Computed values

Formula  Symmetry  System  Theory  Average volume per atom [A^3/atom]
tetragonal MgHf2Au3  #123  at 10 GPa  N12  17.1
C14 Be2V  P63/mmc  -  DFT-LDA  9.2
monoclinic Ag2HgSiS2Se2  #5  -  rev-vdW-DF2  24.1
rhombohedral Hf2WGa3  #166  -  HSE06 hybrid DFT  17.2
TaAu  P4/mmm  -  SevenNet-l3i5 (machine-learned potential)  17.8
orthorhombic CaAg3Ga2  #65  +2% biaxial strain in the (001) plane  HISS  20.5
Cd2Sn2AsSb3  C2  -  DFT-LDA  31.6
tetragonal RbMgTlF4  #107  +2.4% biaxial strain in the (001) plane  DFT-LDA  15.5